Computed values

formula  symmetry  case  theory  remark  result
hexagonal BN  -  O–O defect pair (ON–ON), at the measured lattice, charge -1, spin 1/2, about C1 symmetry, nucleus: N with 3 B at 1.40 to 1.45 Å, 2.39 Å from the atom with the most spin  DD-PBE0 on HSE06 geometries  -  ¹⁴N isotropic hyperfine coupling constant 0.88 MHz; dipolar hyperfine coupling T of ¹⁴N (A∥ = A_iso + 2T) 1.35 MHz; Voronoi atomic spin population ρ 0.024 electrons
GaN  -  Ca–S defect pair (CaGa–SN), charge +1, spin 1/2, about Cs symmetry, nucleus: N with 3 Ga at 1.95 to 2.02 Å and 1 Ca at 2.22 Å, with the most spin  DD-PBE0 on HSE06 geometries  -  ¹⁴N isotropic hyperfine coupling constant 26.1 MHz; dipolar hyperfine coupling T of ¹⁴N (A∥ = A_iso + 2T) 34.0 MHz; e²Qq/h (¹⁴N) 3.38 MHz; Voronoi atomic spin population ρ 0.715 electrons
wurtzite AlN  P63mc  Sc on Al's site next to a vacancy of N, charge +2, spin 1/2, about Cs symmetry, nucleus: N with 4 Al at 1.82 to 1.91 Å, 4.71 Å from the atom with the most spin, mean of 2 alike  r2SCAN on HSE06 geometries  in a test radical the isotropic part was over 25% off the all-electron value  ¹⁴N isotropic hyperfine coupling constant 4.65 MHz; dipolar hyperfine coupling T of ¹⁴N (A∥ = A_iso + 2T) 1.44 MHz
β-Si3N4  P63/m  interstitial Ag, charge -2, spin 1/2, about Cs symmetry, nucleus: N with 3 Si at 1.73 to 1.77 Å, 3.38 Å from the atom with the most spin, mean of 2 alike  r2SCAN on HSE06 geometries  this charge is never the stable one; in a test radical the isotropic part was over 25% off the all-electron value  ¹⁴N isotropic hyperfine coupling constant 8.60 MHz; dipolar hyperfine coupling T of ¹⁴N (A∥ = A_iso + 2T) 1.20 MHz